Calculated properties

Crystal  Symmetry  System  Theory  Remark  κel (DMFT, PM phase, T = 600 K) [W/(m·K)]
FeHfGe  P-62m, no. 189  j: 0.4, double counting: fixed, bands: r2scan, kelvin: 600  r2SCAN+DMFT at 600 K with J = 0.4 eV and a fixed double counting  with mostly assumed scattering  9.4
Ga2Co3Y  P6/mmm, no. 191  -  r2SCAN+DMFT at 600 K with a fixed double counting  with mostly assumed scattering  21.8
perovskite CrSrO3  -  j: 0.2, double counting: following, bands: r2scan, kelvin: 600  r2SCAN+DMFT at 600 K with J = 0.2 eV  with mostly assumed scattering  15.5
Mn3TaHf2  P63/mmc, no. 194  double counting: fixed, bands: r2scan, kelvin: 600  r2SCAN+DMFT at 600 K with a fixed double counting  with mostly assumed scattering  21.4